LuAlO3 in Pnma
functional: r²SCAN
field gradient Vzz (Lu): -16.6 ×10²¹ V/m²
field gradient's asymmetry (Lu): 0.08
quadrupole coupling size (Lu): 1399 MHz
highest NQR line (Lu): 300 MHz
field gradient Vzz (Al): 0.47 ×10²¹ V/m²
field gradient's asymmetry (Al): 0.47

Mo3 Rh1 Ti4 in Pmmm
functional: r²SCAN
field gradient Vzz (Rh): 7.01 ×10²¹ V/m²
field gradient's asymmetry (Rh): 0.49